## Ti(cyclo[CCHCHCHCHCH]) adsorbed on Si/Ti-terminated C54-TiSi2(131) (axes a < b < c)
rev-vdW-DF2 results
remark: this method missed its lab check
formation energy (against Ti(s), CH4(g) and H2(g)): 4.78 eV